Simulation summary

Compound  Space group  Theory  V/N [Å^3/atom]
H2InIBr4  P1  MACE-MPA-0+D3(BJ) (machine-learned potential)  30.5
PdLaCa  I4mm, no. 107  rMS-RPBEl  30.6